compound, theory, remark, result
tetragonal MoO2(100)/rhombohedral Ni3Se2(10-11), r²SCAN+rVV10, -, separation work 0.46 J/m^2; shortest interatomic distance across the interface 1.98 Å; contact potential difference Φ(MoO2) − Φ(Ni3Se2) 1.52 eV
cubic Co2MnGa(100)/tetragonal FePt(001), r²SCAN+rVV10, -, separation work 6.45 J/m^2; shortest interatomic distance across the interface 2.38 Å; contact potential difference Φ(Co2MnGa) − Φ(FePt) -0.16 eV
cubic LaSe(100)/tetragonal Ta3B2(110), r²SCAN+rVV10, -, separation work 2.51 J/m^2; shortest interatomic distance across the interface 2.46 Å; contact potential difference Φ(LaSe) − Φ(Ta3B2) -2.69 eV
R-3m Sr3P2O8(0001) on Pnma YScO3(110), r²SCAN+rVV10, -, separation work 1.52 J/m^2; shortest interatomic distance across the interface 2.34 Å; interface dipole potential -1.91 eV
Fm-3m HoTe(100) on P21/m V2O5(001), r²SCAN+rVV10, this method failed a lab check: work of separation, separation work 3.09 J/m^2
cubic ZnS(110)/cuprite Cu2O(110), r²SCAN+rVV10, -, separation work 0.88 J/m^2; shortest interatomic distance across the interface 2.02 Å; interface dipole energy 0.25 eV
trigonal Sb2Te(0001)/SiC(110) [F-43m], r²SCAN+rVV10, this method failed a lab check: work of separation, separation work 1.24 J/m^2
monoclinic YNbO4(010)/hexagonal BN(0001), r²SCAN+rVV10, -, separation work 0.30 J/m^2; shortest interatomic distance across the interface 2.92 Å; interface dipole potential 0.09 eV
hexagonal Nb3S4(10-10)/cubic SrZrO3(110), r²SCAN+rVV10, this method failed a lab check: work of separation, separation work 1.24 J/m^2
cubic Si(110)/half-Heusler HoNiSb(110), r²SCAN+rVV10, -, separation work 2.23 J/m^2; shortest interatomic distance across the interface 2.28 Å; interface dipole potential 1.35 eV
perovskite Ti3AlN(110)/cubic CuBr(110), r²SCAN+rVV10, this method failed a lab check: work of separation, separation work 2.67 J/m^2
Au(111) on LaAlO3(11−20) (rhombohedral perovskite structure), r²SCAN+rVV10, this method failed a lab check: a work of adhesion's change between two substrates, ideal work of separation (W_sep) 0.79 J/m^2; adhesion energy W_ad (capped at twice the metal's surface energy) 0.79 J/m^2; angle of contact 111 degrees
hexagonal SrAg5(0001)/cubic CaF2(111), r²SCAN+rVV10, this method failed a lab check: work of separation, separation work 0.48 J/m^2
Al3Sc(111) on LiGaO2(010) (β-NaFeO2 structure), r²SCAN+rVV10, this method failed its lab check, ideal work of separation (W_sep) 1.72 J/m^2; adhesion energy W_ad (capped at twice the metal's surface energy) 1.72 J/m^2; angle of contact 82 degrees
bcc Mo(110)/orthorhombic PdS2(001), r²SCAN+rVV10, this method failed a lab check: work of separation, separation work 2.45 J/m^2
tetragonal Ti2N(111)/trigonal SrMg2Sb2(10-11), r²SCAN+rVV10, this method failed a lab check: work of separation, separation work 1.45 J/m^2
monoclinic CuNbO3(110)/orthorhombic Rb2S5(001), r²SCAN+rVV10, -, separation work 0.67 J/m^2; shortest interatomic distance across the interface 2.67 Å; interface dipole potential 1.71 eV
cubic HfN(100)/tetragonal Nb4N5(001), r²SCAN+rVV10, -, separation work 3.89 J/m^2; shortest interatomic distance across the interface 2.13 Å; contact potential difference Φ(HfN) − Φ(Nb4N5) -0.71 eV
orthorhombic TiGe2(010)/CaCu5-type ThIr5(10-10), r²SCAN+rVV10, -, separation work 3.42 J/m^2; shortest interatomic distance across the interface 2.42 Å; contact potential difference Φ(TiGe2) − Φ(ThIr5) -1.07 eV
trigonal Ti2O(01-11)/hexagonal GdInO3(11-20), r²SCAN+rVV10, this method failed a lab check: work of separation, separation work 2.41 J/m^2
α-Pt2Si(112)/orthorhombic InGaN2(100) [wurtzite (11-20)], r²SCAN+rVV10, this method failed a lab check: work of separation, separation work 2.08 J/m^2
monoclinic BiO2(100)/α-SnWO4(010), r²SCAN+rVV10, -, separation work 2.23 J/m^2; shortest interatomic distance across the interface 1.99 Å; interface dipole potential -0.08 eV
tetragonal NbAs(101)/trigonal Zr5Te6(10-10), r²SCAN+rVV10, -, separation work 1.69 J/m^2; shortest interatomic distance across the interface 2.66 Å; contact potential difference Φ(NbAs) − Φ(Zr5Te6) 0.24 eV
tetragonal MoSi2(101)/η′-Cu6Sn5(001), r²SCAN+rVV10, -, separation work 2.30 J/m^2; shortest interatomic distance across the interface 2.33 Å; contact potential difference Φ(MoSi2) − Φ(Cu6Sn5) 0.68 eV
Im-3m Nb(110) on P63/mmc BaNiO3(11-20), r²SCAN+rVV10, this method failed a lab check: work of separation, separation work 4.83 J/m^2
hexagonal TaS2(0001)/cubic ScAl3(111), r²SCAN+rVV10, -, separation work 1.75 J/m^2; shortest interatomic distance across the interface 2.41 Å; contact potential difference Φ(TaS2) − Φ(ScAl3) 1.77 eV
Pnma Pd3B(001) on P21/c La2Si2O7(011), r²SCAN+rVV10, this method failed a lab check: work of separation, separation work 1.03 J/m^2
TiN(001) on TaB(111) (CrB structure), r²SCAN+rVV10, -, ideal work of separation (W_sep) 2.35 J/m^2; adhesion energy W_ad (capped at twice the metal's surface energy) 2.35 J/m^2; angle of contact 71 degrees; interface spacing 2.17 Å
Nb(110) on S-terminated Ti2SC(0001), r²SCAN+rVV10, -, ideal work of separation (W_sep) 3.40 J/m^2; adhesion energy W_ad (capped at twice the metal's surface energy) 3.40 J/m^2; angle of contact 68 degrees; interface spacing 1.99 Å
hexagonal GaS(0001)/tetragonal AgAlSe2(103), r²SCAN+rVV10, -, separation work 0.19 J/m^2; shortest interatomic distance across the interface 2.78 Å; interface dipole potential -0.30 eV
I-4 Zr3Te(110) on F-43m GaN(110), r²SCAN+rVV10, this method failed a lab check: work of separation, separation work 3.61 J/m^2
R-3m PtCoO2(0001) on Fd-3m CoAl2O4(111), r²SCAN+rVV10, this method failed a lab check: work of separation, separation work 2.08 J/m^2